First-principles data

regular Si-Si bond near the Si4O5N2/Si(001) interface with 2 H atoms added, 1.0 angstroms inside the silicon from interface 1 / HSE06 hybrid DFT (remark: one site in one model; a metastable level; its rebonding leaves an atom further out short of a bond; the defect moves or rebonds away from this site; this method missed its lab check) / transition level above valence band of Si (+2/+1): 0.59 eV
near-interface V_O at Si(001)/SiO2, interface model 3, 0.4 Å from interface 1 on the amorphous SiO2 side / r2SCAN meta-GGA (remark: one site in one model; a metastable level in HSE06; the same calculation in HSE06 missed its lab check) / transition level above valence band of Si (+2/+1): 0.01 eV
near-interface V_O–S complex for HfO2/SiO2 on Si(001), depth 0.1 Å into a-SiO2 above interface 1, the upper Si(001) face / TASK (remark: one site in one model; one charge is only metastable; the defect moves or rebonds away from this site; includes a wider rearrangement of the stack; the same calculation in HSE06 missed its lab check) / transition level above valence band of Si (+2/+1): -0.03 eV / transition level above valence band of Si (+2/0): -1.30 eV / transition level above valence band of Si (+1/0): -2.56 eV
interstitial H near the interface of Si2N2O on Si(001), 0.5 Å into the Si from interface 1, bonded to 1 Si at charge +1, bonded to 1 Si at charge -1 / TASK (remark: one site in one model; a metastable level in HSE06; not converged with the cell's size; the same calculation in HSE06 missed its lab check) / transition level above valence band of Si (0/-1): 0.16 eV